Computed values

C5H8O5N2 [P-1] by r2SCAN+rVV10 => G-modulus 10 GPa, Young's modulus 27 GPa
GdTl [P4/mmm] by r²SCAN => G-modulus 23 GPa, Young's modulus 61 GPa
sodium dysprosium oxide (NaDyO₂) [C2/c] by r²SCAN => G-modulus 66 GPa, Young's modulus 163 GPa
zinc-blende aluminum arsenide by r2SCAN+rVV10 => G-modulus 45 GPa, Young's modulus 112 GPa; vs experiment: shear modulus 42.4 GPa, Young's modulus 116 GPa
titanium oxide (Ti₈O₁₃) [P1̄] by r²SCAN => G-modulus 76 GPa, Young's modulus 203 GPa
ZrIrZn [Pnma] by r²SCAN => G-modulus 27 GPa, Young's modulus 77 GPa
hafnium zirconium vanadium oxide (Hf₁₄ZrVO₃₂) [P1] by r²SCAN => G-modulus 98 GPa, Young's modulus 253 GPa
titanium oxide (Ti₁₉O₃₀) [P1] by r²SCAN => G-modulus 91 GPa, Young's modulus 238 GPa
Bi₃SbTe₆ [R3̄m] by r2SCAN+D4 => G-modulus 17 GPa, Young's modulus 43 GPa
Y-Cu-Pb compound YCuPb [P6₃mc] by r²SCAN => G-modulus 51 GPa, Young's modulus 125 GPa
strontium copper silicide (SrCu₉Si₄) [I4/mcm] by r²SCAN => G-modulus 78 GPa, Young's modulus 195 GPa
Y-Mg-Zn compound Y₃MgZn₄ [P4/mmm] by r2SCAN+rVV10 => G-modulus 37 GPa, Young's modulus 93 GPa
Co-Rh-Ga compound Co₁₁RhGa₂₄ [I4/mmm] by r²SCAN => G-modulus 68 GPa, Young's modulus 174 GPa
Ti-W compound Ti₂W [P3̄m1] by r²SCAN => G-modulus 53 GPa, Young's modulus 143 GPa
BaSn2Bi [Cm] by r²SCAN => G-modulus 13 GPa, Young's modulus 34 GPa
InGeSe₃ [P3̄1m] by r²SCAN => G-modulus 13 GPa, Young's modulus 33 GPa